Simulation summary

| Crystal | Method | Remark | Result |
|---|---|---|---|
| In0.625Al0.375As0.5625P0.4375/CdS0.875Te0.125 on InP(110) | HSE06 + spin-orbit coupling | - | valence band lineup (first layer measured from the second layer) 0.651 eV; calculated band gap of the first layer 1.47 eV; calculated band gap of the second layer 1.64 eV |
| In0.125Al0.875N/GaN on GaN(0001) | HSE06 + spin-orbit coupling | this method failed a lab check: barrier for holes | valence band lineup (first layer measured from the second layer) -0.465 eV |
| NaTaO3/Ba0.5Pb0.5TiO3 heterojunction on a (001) Ba0.5Pb0.5TiO3 substrate | a dielectric-dependent hybrid + spin-orbit coupling | - | valence band lineup (first layer measured from the second layer) -1.01 eV; calculated band gap of the first layer 4.14 eV; calculated band gap of the second layer 2.55 eV |
| β-Al0.25Ga1.75O3/β-AlIn0.25Ga0.75O3 heterojunction on a (010) β-Ga2O3 substrate | a dielectric-dependent hybrid + spin-orbit coupling | this method failed a lab check: barrier for holes | valence band lineup (first layer measured from the second layer) 0.132 eV |